Compound  Case  Method  Remark  Result
4H hexagonal BaZrO3  stress-free, space group P31c  r²SCAN+rVV10  not checked against measurements; the 4H hexagonal cell's phonons weren't tested  average bond length at the Ba sites 2.890 angstrom; effective co-ordination number of barium 8.6; average bond length at the Zr sites 2.099 angstrom; effective co-ordination number of zirconium 6
perovskite SrTiO3 with 1 Ba for Sr in 4 formula units  (110) film at +2% biaxial strain, space group Pm  r²SCAN+rVV10  not checked against measurements; for one orientation of the dopants  average bond length at the Ba sites 2.820 angstrom; shortest bond distance involving barium 2.749 angstrom; effective co-ordination number of barium 11.8; maximum Ba displacement from the ideal position 0.10 angstrom; average bond length at the Sr sites 2.781 angstrom; shortest bond distance involving strontium 2.665 angstrom